Computed values

Compound  Space group  System  Method  Remark  Surface energy [J/m2]
(10-10) Pb3S2Se4Sn3 surface  P-3m1  7.3 Å thick film  GGA-PBEsol  -  0.37
LaSe2  P21/c  (001) surface, 16.8 Å film  r2SCAN+rVV10+SOC  doubtful: it includes the strain energy of another functional's geometry  0.91